BaCaCuZn4Ge3 in P-4m2, -1.5% biaxial strain in the (001) plane by HSE06 => mean density of states in a window of roughly ±0.4 eV centred on E<sub>F</sub> 0.256 states/eV per atom, E(ε) − E(0) 2.676 meV/atom, mean in-plane normal stress in the tension-positive convention -1.599 GPa